Q: What does r²SCAN give for tetragonal Ti2NiIr2CuAl2 in P-4m2?
A: The Ni spin moment magnitude (with SOC) is 0.76 μB.

Task: estimate the r²SCAN+U result for triclinic KMg2FeAlSi3O12 in P1.
Answer: distance to the convex hull 33 meV per atom and ρ 3.05 g/cm3

Q: What does HSE06 give for rhombohedral Rb2Cu3NiF12 in R-3m?
A: The magnitude of the largest Ni magnetic moment within atomic spheres is 1.74 μB, the magnitude of the largest Cu magnetic moment within atomic spheres is 1.17 μB and the magnitude of the largest F magnetic moment within atomic spheres is 0.16 μB.

Q: What does r²SCAN give for Rb2CuV2O4(PO4)2 in P21/c?
A: The local magnetic moment on Cu is 0.70 μB.

Task: estimate the r²SCAN result for hexagonal Mg3PtAl3Sn2 in P-62m.
Answer: Fermi-level DOS projected onto Pt 5d orbitals (per eV per Pt atom) 0.033, Fermi-level DOS projected onto Al 3p orbitals (per eV per Al atom) 0.11, Fermi-level DOS projected onto Sn 5s orbitals (per eV per Sn atom) 0.007 and Fermi-level DOS projected onto Sn 5p orbitals (per eV per Sn atom) 0.35

Q: What does r²SCAN+rVV10 give for YScSb2 in P4/mmm?
A: The average Bader volume of Y is 16.1 Å³, the average Bader volume of Sc is 13.0 Å³ and the average Bader volume of Sb is 40.5 Å³.

Task: estimate the r²SCAN result for trigonal KHgAlF6 in P-31c.
Answer: in-plane (ab) hole effective mass 9.2 m_0

Task: estimate the r²SCAN+rVV10 result for monoclinic C16H14N4S2 in Pc.
Answer: m*_DOS (electrons) 2.3 m_0, 300 K effective density of conduction-band states N_C 8.6e+19 cm⁻³, gap to the next-higher conduction band 0.00 eV, m_h* 6.0 m_0, valence-band density-of-states effective mass 8.2 m_0 and N_V (300 K) 5.9e+20 cm⁻³